First-principles data

Q: What does r2SCAN meta-GGA give for La2Pd2Pt4Si (I4/mmm, No. 139)?
A: The unscreened intraband plasma energy is 3.34 eV, the minimum unscreened plasma energy over polarizations is 3.10 eV, the lowest plasmon energy is 11.63 eV, the plasmonic quality factor −ε_1/ε_2 at 633 nm is 0.13, the solar-weighted absorptance of an optically thick sample is 44 % and the visible light transmittance of a 10 nm film is 28 %.

Q: What does r2SCAN+rVV10 give for lithium chloride monoammoniate (Li(NH3)Cl) (Cmc21, No. 36)?
A: The computed band gap E_g is 5.6 eV.